First-principles data

Formula, Symmetry, Functional, Remark, Result
orthorhombic Fe2AlB2, Cmmm, r2SCAN, -, formation energy -0.31 eV/atom
monoclinic Ag16In15CmSe16S16, P2, r²SCAN+rVV10, the magnetic order is undecided, largest atomic moment 6.65 μB; magnetisation 0.05 T; lead of parallel spins over the best other order 0.0 meV per magnetic atom